- monoclinic ZrO<sub>2</sub>, V<sub>O</sub>-Si<sub>Zr</sub> pair, charge +1, spin 1/2, on the O site with 3 Zr at a mean 2.09 Å, about C1 symmetry, nucleus: Zr with 6 O at 2.04 to 2.35 Å, 3.82 Å from the atom with the most spin: r2SCAN on HSE06 geometries (remark: hardly checked against measurements for such a metal; this charge is never the stable one; much of the isotropic part may be the PAW potential's error; the isotropic part is numerically unsure by about 3 MHz; the orbital term is left out, and may be large; the isotropic part lacks core polarization; in a test radical the isotropic part was over 25% off the all-electron value) ⁹¹Zr isotropic hyperfine coupling constant -117 MHz
- ordered Hf<sub>0.5</sub>Zr<sub>0.5</sub>O<sub>2</sub> (space group No. 7), V<sub>O</sub>-Ta<sub>Hf</sub> pair, polar orthorhombic phase, Hf and Zr in alternate (001) planes, charge -2, spin 1/2, on the O site with 1 Hf and 2 Zr at a mean 2.11 Å, about C1 symmetry, nucleus: Zr with 6 O at 2.16 to 2.46 Å and 1 Ta at 2.83 Å, 2.83 Å from the atom with the most spin: HSE06 (remark: hardly checked against measurements for such a metal; the isotropic part is numerically unsure by about 3 MHz; the isotropic part lacks core polarization) ⁹¹Zr isotropic hyperfine coupling constant 20.6 MHz